Simulation summary

Within DFT (r2SCAN), RhPd4Zn5 (P4/mmm) (uniaxial strain ε = +3% along [001]) is found to have an a-axis length of 3.017 Å, a c of 15.29 Å, a theoretical density of 10.21 g cm⁻³, a mean nearest-neighbour (NN) spacing of 2.611 Å, a shortest Rh–neighbor distance in the first coordination shell of 2.583 Å and a longest Rh–neighbour distance in the first coordination sphere of 2.583 Å.